With DFT-PBEsol, we obtain for Ga3Al2P4Sb (No. 160) an elastic constant C44 of 37.15 GPa, a Poisson's ratio (Hill average) of 0.268, a Vickers hardness (empirical estimate) of 6.209 GPa, a longitudinal speed of sound in a polycrystal of 5.781 km/s, a transverse speed of sound in a polycrystal of 3.256 km/s and an elastic Debye temperature of 386.2 K.
Calculations on Ag2SiSe3 (No. 14) with PBEsol+D3(BJ) yield a theoretical smallest direct gap of 0.704 eV.
Calculations on MgCd2Zn3S6 (P3m1) with DFT (LDA) yield an electron effective mass of 0.16 m_e.
Calculations on W2HfSi2C5 (No. 156) (using the W2TiSi2C5 cell parameters) with DFT-PBEsol yield a lowest optical phonon at the zone centre (negative if imaginary) of -41.65 cm⁻¹.
With DFT (LDA), we obtain for K2CdZrO4 (No. 82) (remark: doubtful) a hole mass (harmonic mean over directions) of 2.841 m_e.
Calculations on CoPt5 (No. 123) with DFT (r2SCAN) yield a lattice constant a of 2.734 Å, a lattice constant c of 11.77 Å, a density of 19.52 g/cm³ and a mean distance to the nearest neighbour of 2.682 Å.
Calculations on K2SeCl4 (No. 139) (using the K2TeCl4 cell parameters) with DFT (r2SCAN) (remark: without LO-TO splitting) yield a highest zone-center phonon of 256 cm-1.
Calculations on ZrTa5 (No. 10) with HSE12+SOC yield a density of states within about 0.4 eV of the Fermi level of 1.021 states/eV per atom.
Calculations on GaAl2N2P (No. 156) (-1.5% uniaxial deformation along [11-20]) with hybrid DFT (HSE06) yield a theoretical band gap of 0.0 eV.
Calculations on MnCo (No. 65) with DFT-PBEsol (remark: not the ground state; doubtful) yield a lattice constant a of 3.486 Å, a lattice constant b of 10.46 Å, a lattice constant c of 3.429 Å, a density of 9.071 g/cm³ and a mean distance to the nearest neighbour of 2.424 Å.
Calculations on TiWCN (No. 31) with OFR2 yield a density of states within about 0.2 eV of the Fermi level of 0.766 states/eV per atom.
Calculations on Ca2Mg2SnGe (Imma) with DFT (r2SCAN) yield a density of 3.461 g/cm³, a mean distance to the nearest neighbour of 2.951 Å, a lattice constant a of 6.377 Å, a lattice constant b of 6.408 Å, a lattice constant c of 15.03 Å and a mean distance from Sn to its 9 nearest neighbours of 3.115 Å.
With GLLB-SC, we obtain for ScInGa2N4 (No. 10) (+1% uniaxial deformation along [001]) a theoretical smallest direct gap of 1.964 eV.
With hybrid DFT (HSE06), we obtain for MgMnCo2 (No. 123) (-1.5% equibiaxial strain in (001)) (remark: doubtful: it relaxed to a cell whose proportions differ from the given one's by over 8%) a density of states within about 0.2 eV of the Fermi level of 0.406 states/eV per atom, a spin polarisation near the Fermi level of -29.33 %, a largest spin moment on one atom of 4.093 μB, an energy relative to the unstrained cell of 2.332 meV/atom and a mean in-plane stress, positive in tension of -1.781 GPa.
With MACE-MPA-0 (machine-learned potential), we obtain for copper(II) telluride (No. 160) a lowest optical phonon at the zone centre (negative if imaginary) of 55.09 cm⁻¹.
Calculations on Hg5SSe3Te (No. 160) with DFT-PBEsol (remark: doubtful; metallic, and in good metals electrons carry most of the heat; the lattice part leaves out scattering by electrons, so may be too high) yield a lattice thermal conductivity along the c axis at 300 K of 0.557 W/(m K).
Calculations on MgCuP (P63mc) with hybrid DFT (HSE06) yield an electron effective mass of 0.36 m_e.
With optB88-vdW, we obtain for LuScInF7 (No. 38) a theoretical smallest direct gap of 4.332 eV.
Calculations on ScZnGa5 (No. 123) (using the YZnGa5 cell parameters) with DFT-PBEsol yield a resistivity from phonons at 300 K (in the basal plane) of 26.51 μΩ cm, a resistivity from phonons at 300 K (along c) of 26.52 μΩ cm, an electron-phonon coupling constant λ of 0.878 and an electrons' mean free path at 300 K of 4.825 nm.
With PBEsol+D3(BJ), we obtain for AlLaZnIn2 (No. 119) a theoretical band gap of 0.0 eV.
With PET-OMAD-S (machine-learned potential), we obtain for In2AgZn (No. 6) a lowest optical phonon at the zone centre (negative if imaginary) of 60.06 cm⁻¹.
Calculations on V2Co (No. 140) with DFT (r2SCAN) yield a lattice constant a of 5.625 Å, a lattice constant c of 4.700 Å, a density of 7.181 g/cm³, a mean distance to the nearest neighbour of 2.401 Å and a mean distance from V to its 15 nearest neighbours of 2.768 Å.
Calculations on K3NaW2O8 (No. 164) with DFT (r2SCAN) yield a density of 4.413 g/cm³, a mean distance to the nearest neighbour of 2.008 Å, a lattice constant a of 6.016 Å, a lattice constant c of 7.636 Å and a mean distance from W to its 4 nearest neighbours of 1.780 Å.
With vdW-DF-cx, we obtain for hafnium monosulfide (No. 194) (using the TiS cell parameters) a density of states within about 0.2 eV of the Fermi level of 0.364 states/eV per atom and a mean Fermi velocity of 4.750 10⁵ m/s.
Calculations on Ta5MoN6 (P-62m) with DFT (r2SCAN) yield a formation energy of -1.2 eV/atom.
Calculations on ordered CuBr1.5Cl0.5 (No. 6) with HSE06+D3(BJ) yield a largest spin moment on one atom of 0.600 μB.
With TM, we obtain for L12 MnNi3 a magnetic moment of 1.3 μB/atom. Experimentally, it has a saturation moment per atom of 1.02 μB (atomically ordered).
With DFT-PBEsol, we obtain for RbAlIn2I6 (R3) a formation energy of -0.8 eV/atom.
With MACE-MPA-0 (machine-learned potential), we obtain for Al3In2NAs4 (No. 44) a shear modulus (Hill average) of 28.02 GPa, a Young's modulus (Hill average) of 74.29 GPa, a highest zone-centre vibration of the computed cell of 475.3 cm⁻¹, an energy of mixing from In5NAs4 and Al5NAs4 in the Imm2 structure of 61.18 meV/atom, a Poisson's ratio (Hill average) of 0.326 and a Vickers hardness (empirical estimate) of 4.231 GPa.
Calculations on In2Ga5AlAs8 (No. 156) with DFT-PBEsol yield a lowest optical phonon at the zone centre (negative if imaginary) of 26.11 cm⁻¹, a mean lattice thermal conductivity at 300 K of 12.87 W/(m K), a lattice thermal conductivity across the c axis at 300 K of 15.07 W/(m K), a lattice thermal conductivity along the c axis at 300 K of 8.462 W/(m K) and a mean lattice thermal conductivity at 300 K with a single isotope of each element of 12.98 W/(m K).
Calculations on CoAs2 (P21/c) with DFT (r2SCAN) (remark: without LO-TO splitting) yield a highest zone-center phonon of 324 cm-1.
Calculations on Hf2MoN (No. 71) with hybrid DFT (HSE06) yield a density of states within about 0.2 eV of the Fermi level of 0.529 states/eV per atom and a mean Fermi velocity of 3.532 10⁵ m/s.